Computed values

DFT (PBEsol) run on ZrNbCN [P4/mmm] finished: elastic tensor component C13 = 104.8 GPa, elastic tensor component C33 = 702.4 GPa, elastic tensor component C44 = 159.6 GPa, Voigt-Reuss-Hill Poisson ratio ν_VRH = 0.229, polycrystalline P-wave velocity = 8.405 km s⁻¹, isotropic aggregate V_S = 4.986 km s⁻¹
PBE0@PBE run on ordered WS1.5Se0.5 [Cm], external pressure of 3 GPa finished: calculated lowest direct band-gap energy E_dir = 2.617 eV
DFT (PBEsol) run on ordered GaP0.25As0.75 [P3m1] finished: hole eff. mass (directional harmonic avg.) = 0.122 m₀
DFT (PBEsol) run on ordered InAs0.25P0.75 [Cc] (remark: doubtful: it includes the strain energy of another functional's geometry) finished: E_rel (reference: Cm ordering, 42% unlike pairs) = -0.453 meV per atom
DFT-LDA run on Cd3ZnSeTe3 [R3m], at 1.5 GPa finished: electron band mass = 0.06 m₀
DFT-LDA run on ordered TiSi0.5Ge0.5 [Pmma], (100)-plane biaxial strain: +4.5%, cell clamped out of plane finished: D(E) averaged from about 0.2 eV below to about 0.2 eV above E_F = 0.442 states/eV per atom, strain-induced change in total energy = 44.25 meV per atom, average in-plane normal stress (+ tensile, − compressive) = 8.878 GPa
DFT-LDA run on WTiP2Cl2 [P-6m2] (remark: doubtful: it includes the strain energy of another functional's geometry) finished: formation energy per atom = -0.2 eV per atom
DFT (PBE) run on ordered Cd0.5Hg0.5S0.5Te0.5 [P3m1] (remark: without LO-TO splitting) finished: maximum zone-center phonon frequency (no LO-TO splitting) = 242 cm⁻¹
HSEsol run on phenacite-type Ge3N4 finished: calculated band gap E_g = 3.5 eV
RPBE run on CuBiOTe [P4/nmm] finished: D(E) averaged from about 0.2 eV below to about 0.2 eV above E_F = 0.078 states/eV per atom
DFT (PBEsol) run on SiO2 [P6_222], +0.75% (10-10) biaxial strain (remark: doubtful) finished: hole eff. mass (directional harmonic avg.) = 2.293 m₀
PET-OMAD-S+D3(BJ) (machine-learned potential) run on Ca4BiI5 [I4/mmm] finished: average volume per atom = 38 A^3/atom